DFT results

According to r²SCAN, HfSSe (P3m1, trigonal) has a calculated lowest direct band-gap energy E_dir of 1.877 eV.
At the SCAN level, ordered Hf0.6Zr0.4N (C2/m, monoclinic) shows a density of states within about 0.2 eV of the Fermi energy of 0.319 states/eV per atom.
At the SCAN level, GaPb3 intermetallic (P63/mmc, hexagonal) (under biaxial strain of +3% in the (0001) plane, other dimensions fixed) shows a density of states within about 0.2 eV of the Fermi energy of 0.559 states/eV per atom and a mean biaxial stress (tension positive) of 2.694 GPa.
At the SCAN level, cubic CsPbBr3 (Pm-3m) shows a calculated bandgap of 1.9 eV.